O-transfer step from adsorbed PFO to the Ir(111) surface, PFO* → PF* + O*; rev-vdW-DF2 (remark: not checked against measurements); reaction energy (each species adsorbed separately): 0.32 eV